formula; symmetry; case; method; remark; volume [Å³ per atom]
Re2MnO8; #164; -; r2SCAN+rVV10; not the ground state; 15.8
InTa8; #139; -; GGA-PBEsol; -; 18.0
Ag2ZnSiTe4; I-4; -; PET-OMat-S+D3(BJ) (machine-learned potential); -; 29.2
Pb3ZnSe2Te2; Pmm2; -; GGA-PBEsol; doubtful: two programs disagree under PBEsol; 29.7
CdPbS2; #156; -; PET-MAD-S 1.6 (machine-learned potential); -; 29.9
NiCrW; #74; (010) plane strained biaxially by -2%; optPBE-vdW; -; 12.5
V2FeTeS5; #8; -; rVV10; -; 19.2
Hg3P2; P42/nmc; -; GGA-PBEsol; -; 24.0